r2SCAN meta-GGA predicts that BiS$_2$ (bismuth disulfide) (C2/m) has an electronic permittivity by r2SCAN of 11.97.
r2SCAN meta-GGA predicts that Ho2VO4(PO4) (I-4m2) has an electronic permittivity by r2SCAN of 3.57.